Computed values

With SOGGA, we obtain for the (001) surface of PtSbSe (space group P213) (12.7 Å film) a work function φ of 4.68 eV. Calculations on an atomically thin sheet of Hf2Se5SnTe (space group Cm) (2 ML) with DFT (LDA) (remark: doubtful) yield a work function φ of 5.68 eV. With DFT-PBEsol, we obtain for a (001) film of MgRuO4 (about 8 Å thick ({101} on the underlying tetragonal axes), with S for the outermost O) a work function φ of 5.76 eV. Calculations on a (11-20) slab of Co2Ni4Pd (space group R-3m) (film 3.8 angstroms in thickness) with DFT-r2SCAN yield a work function φ of 4.39 eV. With DFT-HSE06, we obtain for a (010) slab of NOSc2 (space group C2/c) (film 12.5 angstroms in thickness) a work function φ of 3.14 eV. Calculations on a slab model of the (101) surface of AuIn4Rh (approximately 7 Å thick, {111} in cubic notation) with DFT (LDA) yield a work function φ of 4.19 eV. With HISS, we obtain for the (010) surface of CoPt2Ni3 (space group Cm) (6.6 Å film) a work function φ of 4.42 eV. Calculations on a (11-20) slab of AuLa2Si2Zn (space group P-6m2) (film 8.5 angstroms in thickness) with DFT-HSE06 yield a work function φ of 3.55 eV. With DFT-PBEsol, we obtain for a (100) slab of SbSc4Te3 (space group I4/mmm) (film 5.8 angstroms in thickness) a work function φ of 3.79 eV. With DFT-PBEsol, we obtain for the (001) surface of MgEr2 (space group I4/mmm) (6.6 Å film) a work function φ of 2.90 eV. With DFT-r2SCAN, we obtain for a slab model of the (100) surface of Pt5Sc2Zn (~8 Å thick, indexed on the ordered crystal's axes, outermost Pt replaced by Ir) a work function φ of 4.04 eV. Calculations on a (100) slab of B2CaCo2N (space group I4/mmm) (film 3.4 angstroms in thickness) with HSE12s (remark: doubtful: this k-mesh is coarse for a metal) yield a work function φ of 3.81 eV. Calculations on a slab model of the (001) surface of Ga2Ge4Ir4Sr (~9 Å thick, indexed on the ordered crystal's axes, outermost Ge replaced by Sn) with DFT-PBEsol yield a work function φ of 4.64 eV. Calculations on a (11-20) slab of MoNbW4 (space group P3m1) (film 9.0 angstroms in thickness) with DFT-r2SCAN yield a work function φ of 4.70 eV. With DFT-PBEsol, we obtain for the (11-20) surface of NbInS2 (space group P-6m2) (9.8 Å film) a work function φ of 4.18 eV. Calculations on a (001) slab of ErGeSn (space group Cmcm) (film 4.0 angstroms in thickness) with DFT-PBEsol yield a work function φ of 3.74 eV. Calculations on a (001) slab of Ag4Cu (space group C2/c) (film 9.2 angstroms in thickness) with HISS yield a work function φ of 4.42 eV. With HISS, we obtain for a (101) slab of Ni2Si2Sr (space group I4/mmm) (film 7.5 angstroms in thickness) a work function φ of 4.19 eV. With DFT-PBEsol, we obtain for a slab model of the (100) surface of MoV3 (approximately 9 Å thick, {100} in cubic notation) a work function φ of 4.01 eV. With rVV10, we obtain for an atomically thin sheet of Te6TiZr2 (space group C2/m) (1L) a work function φ of 5.00 eV. Calculations on a (110) slab of Ru5V4Zr (space group P4/mmm) (film 6.3 angstroms in thickness) with DFT-PBEsol yield a work function φ of 4.62 eV. With DFT (LDA), we obtain for an atomically thin sheet of copper(II) cyanamide (space group Cmcm) (1L) a work function φ of 5.53 eV. Calculations on a (100) slab of NbPd6Pt2 (space group C2/m) (film 11.1 angstroms in thickness) with DFT-r2SCAN yield a work function φ of 4.69 eV. Calculations on a (001) slab of CoSiV (space group Pnma) (film 10.1 angstroms in thickness) with BLYP yield a work function φ of 3.67 eV. Calculations on a (10-10) film of CaLa2Te3 (about 12 Å thick ({211} on the underlying cubic axes), with Lu for the outermost La) with HISS (remark: doubtful: this k-mesh is coarse for a metal) yield a work function φ of 3.74 eV. With DFT (LDA), we obtain for a (100) slab of AuBaGa2Mg (space group Imm2) (film 8.9 angstroms in thickness) a work function φ of 3.60 eV. Calculations on a (11-20) film of Ir2CoAl (about 8 Å thick, with Ag for the outermost Al) with DFT-HSE06 (remark: doubtful) yield a work function φ of 4.61 eV. Calculations on a (110) slab of TaZn4Zr5 (space group P4/mmm) (film 7.1 angstroms in thickness) with DFT-PBEsol yield a work function φ of 4.15 eV. With r2SCAN+D3(BJ), we obtain for the (001) surface of CaPd4P2 (space group P42/mnm) (5.5 Å film) a work function φ of 3.96 eV. With DFT-PBEsol, we obtain for a (100) slab of AuRh2Zr2 (space group P4/mbm) (film 11.0 angstroms in thickness) (remark: doubtful: the cells may differ in a second way, such as a distortion that only some of them made, so their differences needn't come from the stated change) a work function φ of 3.79 eV. With DFT-PBEsol, we obtain for a (11-20) slab of CoCu3In6 (space group P3m1) (film 4.5 angstroms in thickness) a work function φ of 4.28 eV. With HISS, we obtain for a (11-20) slab of Sn3SrTi (space group P6_3/mmc) (film 13.8 angstroms in thickness) a work function φ of 4.27 eV.